Simulation summary

PBEsol ΔSCF on r2SCAN+rVV10 geometries gives an N atom (in C4H10N; bonded to 2 C, and to Hf of the surface) of the adsorbed product of the step SiH2(NEt2)2 → SiH2(NEt2)* + NEt2* on bare m-HfO₂(-111) surface (0.76 nm⁻² coverage) (remark: not checked against measurements; the product may have lower forms) a N 1s XPS binding-energy shift relative to N bonded to 2 C and Si in gaseous bis(diethylamino)silane (BDEAS) of -1.57 eV.
r2SCAN ΔSCF on HSE06 geometries predicts that an N atom (bonded to 1 H at 1.01 Å, 1 Al at 1.91 Å and 2 Ga at 1.97 Å; bonded to the added H; 1.3 Å into the Al0.25Ga0.75N from the interface at the N face (000-1) of GaN) at interstitial H (charge +1; 2.3 Å into the Al0.25Ga0.75N from the interface at the N face (000-1) of GaN) in a stack of pseudomorphic Al0.25Ga0.75N on GaN(0001) (remark: atoms' shifts narrowly missed their lab check; one small model of the interface; the alloy is an ordered stand-in) has a N 1s binding energy shift with respect to the same atom without the defect of 1.30 eV.
PBEsol ΔSCF on r2SCAN+rVV10 geometries predicts that an N atom (bonded to 2 C and Si, and to In of the surface) of intact adsorbed SiMe3(NMe2) on bixbyite In₂O₃ exposing an adsorbate-free (111) plane (0.56 nm⁻² coverage) (remark: not checked against measurements) has a N 1s CLS (reference: N bonded to 2 C and 1 Si in gaseous TMSDMA) of 0.84 eV.
r2SCAN ΔSCF on r2SCAN+rVV10 geometries gives an N atom (in C6H18N3Sn; bonded to 2 C and Sn) of the adsorbed product of the step Sn(NMe2)4 → Sn(NMe2)3* + NMe2* on bare Ge(100), with buckled dimers (p(2×2)) (coverage 0.78 per nm²) (remark: not checked against measurements; the product may have lower forms) a ΔBE(N 1s) relative to N bound to 2 C and Sn in TDMASn vapor of 0.00 eV, an initial-state component of the N 1s chemical shift with respect to N with one Sn and 2 C neighbours in tetrakis(dimethylamido)tin(IV) vapour of 1.67 eV and a final-state effect in the N 1s core-level binding energy shift with respect to N coordinated to 2 C and Sn in gas-phase TDMASn of -1.67 eV.